DFT results

HSE06 gives a pair made of Ga replacing Al and Hf replacing Al in aluminium nitride (most stable configuration of each charge state) (remark: a charge isn't stable at this strain; not checked against measurements) a formation energy at +2% (001) biaxial strain relative to the unstrained crystal, q = 0 of -486 meV.